DFT results

## MoN (Pnma), S trapped at a vacancy of Mo
DFT-r2SCAN results
remark: not checked against measurements; the small cell strains the interstitial, raising its energy
log10 of the vacancies per host atom needed to trap half of the S (100 °C): -19.6
log10 of the vacancies per host atom needed to trap half of the S (400 °C): -10.9
log10 of the vacancies per host atom needed to trap half of the S (800 °C): -6.8